## monoclinic O2Zr, La_Zr
r2SCAN results
d_min(La–O), q = +1: 2.25 angstrom
lanthanum displacement from the lattice site in the +1 charge state: 0.17 angstrom